Simulation summary

TASK gives an O dangling bond (backed by one Si) near the interface of SiO2 on Si0.5Ge0.5(001) strained to Si (within non-crystalline SiO2, 5.5 Å from interface no. 1) (remark: one site in one model; shallow levels aren't counted; a metastable neutral radical may be missing) a charge state stable throughout the band gap of Si0.5Ge0.5 of -1 e.